Simulation summary

NbWO5 (I4mm) / LDA / electronic density of states near the Fermi level (within about 0.2 eV) 0.270 states/eV per atom
EuRh6GeSi3 (P-6m2) / PBE+U / largest single-site spin moment (m_max) 6.670 μB